DFT results

formula & space group & theory & states at Fermi level with spin-orbit coupling [per eV per atom] & cohesive energy with spin-orbit coupling [eV/atom] \\
\hline
ScHfFeCo & No. 99 & r2SCAN meta-GGA & 0.25 & 5.02 \\